Calculated properties

Formula  Functional  Remark  Result
amorphous Ge0.05Sb0.38Te0.57  r2SCAN with HSE06's shift  a learned potential made the glass; this method failed a lab check: Tauc gap, between like materials  theoretical Tauc optical gap 0.677 eV
amorphous Ge0.12Si0.07Sb0.22Se0.59  r2SCAN+rVV10  a learned potential made the glass  volumetric mass density 4.580 g/cm^3; Young modulus 15.4 GPa; mean number of nearest neighbours 2.62; average nearest-neighbor bond length 2.504 Å; formation energy E_f -0.221 eV per atom
amorphous Sn0.51In0.23Si0.18Al0.08O1.845  r2SCAN with HSE06's shift  a learned potential made the glass  refractive index (633 nm) 1.967
amorphous In0.19Sb0.49Te0.32  r2SCAN with HSE06's shift  a learned potential made the glass; this method failed a lab check: Tauc gap, between like materials  theoretical Tauc optical gap 0.197 eV
amorphous Hf0.57Sr0.43O1.57  r2SCAN with HSE06's shift  a learned potential made the glass  theoretical Tauc optical gap 5.35 eV; refractive index (633 nm) 1.931
amorphous SiBaOxNy (Si:Ba = 87:13, O:N = 45:55)  r2SCAN with HSE06's shift  a learned potential made the glass  theoretical Tauc optical gap 4.61 eV; refractive index (633 nm) 1.829
amorphous HfMgSrOxNy (Hf:Mg:Sr = 54:38:8, O:N = 94:6)  r2SCAN+rVV10  a learned potential made the glass  volumetric mass density 7.224 g/cm^3; Young modulus 130 GPa; cation coordination number (mean) 5.74; average nearest-neighbor bond length 2.130 Å; formation energy E_f -3.31 eV per atom
amorphous Al0.4Mg0.38Hf0.22O1.42  r2SCAN  a learned potential made the glass  total dielectric constant (electronic + ionic) 11.6
amorphous AlScOxNy (Al:Sc = 67:33, O:N = 57:43)  r2SCAN with HSE06's shift  a learned potential made the glass  theoretical Tauc optical gap 4.13 eV; refractive index (633 nm) 2.056
amorphous La0.55Al0.45O1.5  r2SCAN+rVV10  a learned potential made the glass  volumetric mass density 5.094 g/cm^3; Young modulus 89.9 GPa; cation coordination number (mean) 5.58; average nearest-neighbor bond length 2.252 Å; formation energy E_f -3.51 eV per atom
amorphous Pb46W40Te14 oxide  r2SCAN+rVV10  a learned potential made the glass  volumetric mass density 7.135 g/cm^3; Young modulus 32.7 GPa; cation coordination number (mean) 5.46; average nearest-neighbor bond length 2.233 Å; formation energy E_f -1.86 eV per atom
amorphous Si0.77Al0.13La0.1O1.885  r2SCAN  a learned potential made the glass  total dielectric constant (electronic + ionic) 5.91
amorphous Si-H (26 at.% H, balance Si, ρ = 2.272 g/cm³)  r2SCAN with HSE06's shift  a learned potential made the glass; this method failed a lab check: refractive index  refractive index (633 nm) 3.907
amorphous Ge0.38As0.31Se0.31  r2SCAN with HSE06's shift  a learned potential made the glass; this method failed a lab check: Tauc gap, between like materials  theoretical Tauc optical gap 0.671 eV
amorphous Sn0.48Ga0.29In0.23O1.74  r2SCAN+rVV10  a learned potential made the glass  volumetric mass density 6.228 g/cm^3; Young modulus 117 GPa; cation coordination number (mean) 5.41; average nearest-neighbor bond length 2.041 Å; formation energy E_f -1.81 eV per atom
amorphous Y31Hf29Al26Si14 oxide  r2SCAN  a learned potential made the glass  total dielectric constant (electronic + ionic) 13.8